DFT results

When the reaction SiH3N(CH3)2* → SiH2N(CH3)2* + H* on Ni/Si-terminated NiSi(111) precovered with 2.6 Si per nm² (1.16 nm² cell) is calculated with rev-vdW-DF2 (remark: the saddle is mainly another motion than the bond's breaking), the dTS(Si-H), breaking bond is 1.63 Å, the TS imaginary mode frequency with a frozen slab (absolute value) is 166 1/cm, the net adsorbate charge at the transition state from Bader analysis is -0.08 e and the ZPE difference between transition state and initial state is -0.04 eV.
When gaseous CHF2CN (name: difluoroacetonitrile) is calculated with ωB97M-V without VV10//ωB97X-D3(BJ), the electric dipole moment is 2.51 D and the mean electronic polarisability at zero frequency is 4.64 Å³.
When a single gas-phase pair of neutral As and Ag atoms (pair energy minus the sum of the isolated-atom energies, lowest state found) is calculated with scalar-relativistic r²SCAN (remark: not checked against measurements), the two-body interaction energy at 0.8 Å separation is 449.1 eV, the two-body interaction energy at 0.9 Å separation is 281.9 eV, the two-body interaction energy at 1 Å separation is 174.7 eV, the two-body interaction energy at 1.1 Å separation is 107.8 eV, the two-body interaction energy at 1.2 Å separation is 66.83 eV and the two-body interaction energy at 1.3 Å separation is 41.57 eV.
When MoCl5 adsorbed on bare Cu2O(111) (coverage 0.81 per nm², reacted: split into MoOCl3 (with O from the surface, on Cu and O) and 2 × Cl (on Cu), 2 Mo-Cl bonds opened) is calculated with r²SCAN+rVV10 (remark: not checked against measurements; the surface is metastable, as it has a lower form; other products may be lower), the reactive chemisorption energy, gas-phase reference (negative = exothermic) is -5.21 eV.
We ran PBE0-D3(BJ) on r²SCAN+rVV10 geometries on the reaction Si-N + H2S → Si-SH + H-N of one molecule with one Si-N bond in hydrogenated amorphous SiCN with 39 atomic percent hydrogen (simulated as Si36N22C28H54) (one site chosen for a low TS, d(Si–N) = 1.77 Å, neighbors: 2 N + 2 C (attacked Si), 1 H + 2 Si (leaving N), angles to the bond at N = 116°, 118°) (remark: the same calculation in r2SCAN+rVV10 missed its lab check on reaction energies; the glass is a bond-switching model; the attacked bond doesn't fully break) and found that its product-state energy with the free molecule plus empty glass as the zero of energy (negative = more stable) is -0.56 eV.
We ran r²SCAN+rVV10 on a 6-atom In cluster on Si(111), with one H on each top Si atom (unreacted with the surface) (remark: this method missed its lab check; a larger cell may hold a lower, longer shape; the flat form may be barely stable, or a saddle) and found that its energy of the heaped or upright form less the flat-lying form is -0.59 eV.
When an extra Zn atom in hydrogenated amorphous silicon carbonitride (SiCN:H) with 21% H (charge +1, Fermi level at mid-gap, mean over cells' lowest sites) is calculated with DD-PBE0 on r²SCAN geometries (remark: not checked against measurements; the glass is a bond-switching model; the guest binds to a flaw of the glass in some cells; charge or spin leaves the guest in some cells), the solution energy with a gas-phase Zn atom as reference is -0.28 eV.
We ran r²SCAN + dilute-defect thermodynamics on titanium disilicide [Fddd, No. 70] (0.2 at.% excess Ti, axis setting a < b < c) (remark: this method missed its lab check on diffusion in compounds; a lower path may exist) and found that its effective diffusion activation energy parallel to c at 300 °C, divacancy mechanism, including formation and migration terms is 6.90 eV.
We ran rev-vdW-DF2//r²SCAN+rVV10 on SiMe3(NMe2) adsorbed on a free monolayer of h-BN (not dissociated, surface concentration 0.74E14 cm-2) (remark: not checked against measurements) and found that its adsorption energy, defined as E(adsorbate/surface) − E(surface) − E(free adsorbate) is -0.48 eV.
When the reaction CH2CHCH* + O* → CH2CHC* + OH* on Ru(0001) is calculated with optB88-vdW//rev-vdW-DF2 (remark: not checked against measurements), the reaction energy at infinite separation of the adsorbed species is 0.37 eV.
We ran PBEsol on r²SCAN+rVV10 geometries on an isolated slab with 6 metal-atom layers built from bulk P42/nmc HfO2 in the (101) orientation (indexed on a 3.6 × 3.6 × 5.2 Å cell, bare, doped with 1 La for Hf and 1 interstitial H per 45 Å² cell, dopants in the outermost cation layer) (remark: the same calculation in r2SCAN+rVV10 missed its lab check; the doped film is only metastable; the doped film is only metastable with the dopants in the middle) and found that its energy of segregation from the slab's innermost layers (negative when energetically favourable) is -2.805 eV per La.
We ran transition-state theory on rev-vdW-DF2//r²SCAN+rVV10 on the reaction MoCp2H2 → MoH(C5H5)2* + H* (MoCp2H2 = bis(cyclopentadienyl)dihydridomolybdenum) on clean (111) surface of platinum (1.07 nm² supercell, gas pressure 10 Pa) (remark: this method missed its lab check on sticking probabilities; assumes that the H is carried off; its electronic state is in doubt; the adsorbed molecule has a nearly broken bond; with estimated vibrations) and found that its log10 of the site-normalized net reaction rate in s⁻¹ at 150 °C, with competing channels neglected is 2.7, its log10 of the site-normalized net reaction rate in s⁻¹ at 250 °C, with competing channels neglected is 4.1, its log10 of the site-normalized net reaction rate in s⁻¹ at 350 °C, with competing channels neglected is 4.1 and its log10 of the site-normalized net reaction rate in s⁻¹ at 450 °C, with competing channels neglected is 4.1.
When SiI3N(CH3)2 adsorbed on Si-terminated t-WSi2(112) is calculated with r²SCAN+rVV10//rev-vdW-DF2 (remark: the same calculation in rev-vdW-DF2 missed its lab check on binding energies), the G_ads (harmonic), 10 Pa, 200 °C is 0.29 eV, the G_ads (harmonic), 10 Pa, 300 °C is 0.60 eV and the G_ads (harmonic), 10 Pa, 400 °C is 0.90 eV.
We ran ωB97M-V//ωB97X-D3(BJ) on the gas-phase dissociative electron attachment e⁻ + SeCl(OEt) → SeCl⁻ + OEt (remark: not checked against measurements; a structure keeps a stray imaginary mode) and found that its thermodynamic threshold energy at 0 K is -0.14 eV.
We ran PBE0-D3(BJ)//ωB97X-D3(BJ) on gaseous ZrCl2I (name: dichloroiodozirconium) (remark: not checked against measurements) and found that its ionization energy (adiabatic) is 7.64 eV.
We ran rev-vdW-DF2 on Ir(cod)Cp adsorbed on Ir(211) (cod: 1,5-cyclooctadiene) (remark: this method missed its lab check on binding energies) and found that its G_ads (harmonic), 10 Pa, 200 °C is -0.76 eV, its G_ads (harmonic), 10 Pa, 300 °C is -0.47 eV and its G_ads (harmonic), 10 Pa, 400 °C is -0.18 eV.